r2SCAN run on As₂BaCuMn (#119) finished: saturation magnetization = 0.42 T, spin polarization at the Fermi level = 100 %
r2SCAN run on ordered AuAlSe₀.₅S₁.₅ (#5) finished: electron effective mass = 0.40 m_0
r2SCAN run on CuPd₆W (#123) finished: interband contribution to ε2 at 0.5 eV = 36, interband contribution to ε2 at 0.75 eV = 46, interband contribution to ε2 at 1 eV = 55, interband contribution to ε2 at 1.25 eV = 60, interband contribution to ε2 at 1.5 eV = 48, interband contribution to ε2 at 2 eV = 47
r2SCAN + SOC run on F₅GaTi (#15) finished: hole-band spin splitting = 0.00 meV, linear-in-k valence-band spin-splitting parameter = 0.00 eV Å, spin-orbit-induced spin splitting in the conduction band = 0.00 meV, SOC-induced spin-splitting parameter α (conduction band) = 0.00 eV Å
r2SCAN run on NSb₂Ti₄ (#139) finished: Ti-3d N(EF) per eV per Ti atom = 0.95, Sb-5s N(EF) per eV per Sb atom = 0.008, Sb-5p N(EF) per eV per Sb atom = 0.19, N-2p N(EF) per eV per N atom = 0.14
r2SCAN run on F₇In₂Zn₂ (#12) finished: 2p orbital population per F atom (occupied states) = 5.7, occupied F 2p band center relative to the Fermi level = -6.67 eV
r2SCAN run on In₂Ni₉Ta (#123) finished: 5p orbital population per In atom (occupied states) = 2.5, occupied In 5p band center relative to the Fermi level = -4.03 eV
HSE06 run on N₄Na₂NpTa (#10) finished: theoretical band gap = 1.97 eV